Simulation summary

At the PBEsol on r2SCAN+rVV10 geometries level, a short-circuited bottom SrRuO3(001) (SrO-terminated) / tetragonal P4mm PbTiO3(001) / top Pd(001) capacitor (17 cation planes thick, ending in TiO2, cubic perovskite SrRuO3 and fcc Pd strained to fit the film, abrupt single-domain model) (remark: not checked against measurements; sensitive to spin; a band edge is near the Fermi level in r2SCAN+rVV10, so carriers may spill into the film; carriers spilled into the film in r2SCAN+rVV10, so barriers and fields reflect a pinned band edge, not the interface) shows a Δ[(φn,top + φn,bottom)/2] between polarization states (up − down) of 0.31 eV.
According to TASK on r2SCAN+rVV10 geometries, a zero-bias MIM junction of FE Hf0.5Zr0.5O2(001) (Pca2_1) with W(110) on both sides (film 8 cation planes thick, ordered alloying, bcc W at the film's in-plane lattice constant, sharp monodomain, cubic fluorite reference for P, Ru monolayer substituting the top electrode's film-side first plane) (remark: not checked against measurements; an electrode reconstructed) has a Δ[(φn,top + φn,bottom)/2] between polarization states (up − down) of 0.07 eV.
According to RPBE on r2SCAN+rVV10 geometries, a zero-bias junction of FE Hf0.5Zr0.5O2(001) (Pca2_1) with N-terminated TiN(111) on both sides (8 cation planes thick, ordered alloy, rock-salt TiN strained to fit the film, abrupt single-domain model, polarization counted from cubic fluorite, with 1 O removed for each outermost cation at its top interface) (remark: not checked against measurements; an electrode reconstructed) has a Δ[(φn,top + φn,bottom)/2] between polarization states (up − down) of -2.17 eV and an energy of the up-polarized state relative to the down-polarized state of 0.65 J/m².
According to PBEsol on r2SCAN+rVV10 geometries, a shorted Hf0.5Zr0.5O2-based FeCAP (Pca21 phase, (111) orientation) with Rh(111) electrodes (6 cation planes thick, ordered alloy, fcc Rh strained to fit the film, abrupt single-domain model, polarization counted from cubic fluorite, with 1/2 O added and 1/2 H added for each outermost cation at its top interface) (remark: not checked against measurements) has a Δ[(φn,top + φn,bottom)/2] between polarization states (up − down) of 0.08 eV and an energy of the up-polarized state relative to the down-polarized state of -0.28 J/m².
According to TASK on r2SCAN+rVV10 geometries, a zero-bias MIM junction of FE ZrO2(111) (Pca2_1) with Ru(0001) on both sides (6 cation planes thick, hcp Ru strained to fit the film, abrupt single-domain model, polarization counted from cubic fluorite, with 1/2 O removed and 1/2 N added for each outermost cation at its top interface) (remark: not checked against measurements) has a Δ[(φn,top + φn,bottom)/2] between polarization states (up − down) of -0.20 eV.